DFT results

Formula; Symmetry; Functional; Formation energy per atom [eV/atom]
NbMoN₂; P6̄m2, No. 187; MACE-MPA-0 (machine-learned potential); -0.6